DFT results

Q: What does r2SCAN give for hexagonal close-packed Rh?
A: The average DOS within approximately ±0.2 eV of the Fermi level is 1.625 states/eV per atom.

Q: What does AM05 give for B2 W0.5Mo0.5?
A: The average DOS within approximately ±0.2 eV of the Fermi level is 0.531 states/eV per atom.